wurtzite beryllium sulfide (P63mc), +1.5% biaxial strain in the (11-20) plane, other dimensions held / r2SCAN meta-GGA / strain energy Es: 4.673 meV/atom / average of the two in-plane principal stresses (tension taken as positive): 3.487 GPa
ordered PbS0.25Se0.5Te0.25 (P2/m), -0.8% biaxial strain in the (001) plane / PET-OMat-S (machine-learned potential) / strain energy Es: 0.634 meV/atom / average of the two in-plane principal stresses (tension taken as positive): -0.420 GPa
MgCN2 (R-3m), +2.25% biaxial strain in the (0001) plane / SevenNet-0 (machine-learned potential) / strain energy Es: 4.433 meV/atom / average of the two in-plane principal stresses (tension taken as positive): 2.749 GPa
Ba1 Ir1 O6 Si1 (P312), -1% uniaxial strain along [11-20] / SevenNet-l3i5 (machine-learned potential) / strain energy Es: 0.559 meV/atom / uniaxial stress (tension positive): -1.244 GPa